Task: estimate the DFT-PBEsol result for intermetallic Ta₃Sc₂Zn (P4/mmm).
Answer: lowest optical phonon at the zone centre (negative if imaginary) 51.05 cm⁻¹

Q: What does DFT-PBEsol give for intermetallic LiYSn₂ (I4/mmm)?
A: The resistivity at 300 K is 29.9 μΩ cm.